{"formula": "indium phosphate (InPO₄)", "sg": "I4₁/amd", "case": "at 600 K", "xc": "DFT (r2SCAN)", "median mean free path Λ of thermal energy carriers [nm]": 9.1, "median heat-carrier speed [km/s]": 3.4, "median relaxation time of heat-carrying phonons [ps]": 2.1}
{"formula": "AgCuTiTe3", "sg": "C2/m", "case": "holes", "xc": "HSE06 with spin–orbit coupling", "absolute Seebeck coefficient S(T = 900 K) at doping level N = 1e+18 cm⁻³ [uV/K]": 75, "absolute Seebeck coefficient S(T = 900 K) at doping level N = 1e+19 cm⁻³ [uV/K]": 171, "absolute Seebeck coefficient S(T = 900 K) at doping level N = 1e+20 cm⁻³ [uV/K]": 252, "absolute Seebeck coefficient S(T = 900 K) at doping level N = 1e+21 cm⁻³ [uV/K]": 101}